tetragonal C16H16BLiO20 (space group I-4, No. 82); r²SCAN+rVV10; bulk modulus 12 GPa
monoclinic Y3Ag4Ga2 (space group C2/m, No. 12); r2SCAN meta-GGA; bulk modulus 78 GPa
rhombohedral Sc4CoCu2Al (space group R-3m, No. 166); r2SCAN meta-GGA; bulk modulus 89 GPa
thiogallate-type cadmium aluminum sulfide; r2SCAN meta-GGA; bulk modulus 44 GPa [experiment: bulk modulus = 44.6 GPa (defect chalcopyrite, second-order Birch-Murnaghan fit, high-pressure X-ray diffraction)]